According to CCSD(T)//ωB97X-D3(BJ), the gas-phase ion-pair formation e⁻ + In(allyl)Me → InMe⁺ + allyl⁻ + e⁻ (remark: not checked against measurements) has a thermodynamic threshold energy at 0 K of 7.45 eV.

According to B2GP-PLYP-D3(BJ)//ωB97X-D3(BJ), the electron-impact fragmentation of MoCl₂Br₂ gas into the cation MoCl₂Br⁺ and the atomic anion Br⁻ (remark: not checked against measurements) has a thermodynamic threshold energy at 0 K of 8.47 eV.

At the B2GP-PLYP-D3(BJ)//ωB97X-D3(BJ) level, the gas-phase dissociative electron attachment e⁻ + Htfac → CF3C(OH)CHCO + CH3⁻ (parent molecule: trifluoroacetylacetone (enol)) (remark: not checked against measurements) shows a thermodynamic threshold energy at 0 K of 3.81 eV.

According to CCSD(T)//ωB97X-D3(BJ), the loss of S⁻ from MoSF₄ on gas-phase electron attachment to leave neutral MoF₄ (remark: not checked against measurements; some of this molecule's thresholds have a large triples correction) has a thermodynamic threshold energy at 0 K of 1.85 eV.

According to ωB97M-V//ωB97X-D3(BJ), the gas-phase dissociative ionization e⁻ + Si(nBu)Cl2 → Si(nBu)Cl⁺ + Cl + 2 e⁻ (remark: not checked against measurements) has a thermodynamic threshold energy at 0 K of 11.24 eV.

According to r²SCAN-D4//ωB97X-D3(BJ), the gas-phase dissociative electron attachment e⁻ + GePhCl3 → GeCl3⁻ + Ph (remark: not checked against measurements) has a thermodynamic threshold energy at 0 K of -0.30 eV.

According to B2GP-PLYP-D3(BJ)//ωB97X-D3(BJ), the gas-phase dissociative electron attachment e⁻ + HfF(NMe2)2 → Hf(NMe2)2 + F⁻ (remark: not checked against measurements) has a thermodynamic threshold energy at 0 K of 3.36 eV.

At the r²SCAN-D4//ωB97X-D3(BJ) level, the gas-phase dissociative electron attachment e⁻ + WCp2H2 → WCp2H⁻ + H (remark: not checked against measurements) shows a thermodynamic threshold energy at 0 K of 2.48 eV.

At the r²SCAN-D4//ωB97X-D3(BJ) level, dissociative electron attachment to gas-phase CrO₂Br₂ yielding CrO₂Br⁻ + Br (remark: not checked against measurements; the double hybrid and the other functionals disagree) shows a thermodynamic threshold energy at 0 K of -0.31 eV.

According to PBE0-D3(BJ)//ωB97X-D3(BJ), the gas-phase dissociative electron attachment e⁻ + InMe2(OMe) → InMe2 + OCH3⁻ (remark: not checked against measurements) has a thermodynamic threshold energy at 0 K of 1.79 eV.

At the B2GP-PLYP-D3(BJ)//ωB97X-D3(BJ) level, the gas-phase dissociative electron attachment e⁻ + ZrCl4(NH3) → ZrCl3(NH3)⁻ + Cl (remark: not checked against measurements) shows a thermodynamic threshold energy at 0 K of 3.92 eV.

At the ωB97M-V//ωB97X-D3(BJ) level, the gas-phase dissociative ionization e⁻ + NiHF → NiF + H⁺ + 2 e⁻ (remark: not checked against measurements) shows a thermodynamic threshold energy at 0 K of 16.21 eV.

At the r²SCAN-D4//ωB97X-D3(BJ) level, the gas-phase dissociative electron attachment e⁻ + Si(NH2)(OMe) → Si(OMe) + NH2⁻ (remark: not checked against measurements) shows a thermodynamic threshold energy at 0 K of 3.73 eV.

At the CCSD(T)//ωB97X-D3(BJ) level, the gas-phase dissociative electron attachment e⁻ + SiH3(NEt2) → SiH3⁻ + NEt2 (remark: not checked against measurements) shows a thermodynamic threshold energy at 0 K of 2.41 eV.

At the CCSD(T)//ωB97X-D3(BJ) level, the gas-phase dissociative electron attachment e⁻ + SiMe2(vinyl) → SiMe(vinyl) + CH3⁻ (remark: not checked against measurements) shows a thermodynamic threshold energy at 0 K of 2.53 eV.

At the ωB97M-V//ωB97X-D3(BJ) level, the gas-phase dissociative ionization e⁻ + SbH2Et → SbH2⁺ + C2H5 + 2 e⁻ (remark: not checked against measurements) shows a thermodynamic threshold energy at 0 K of 10.88 eV.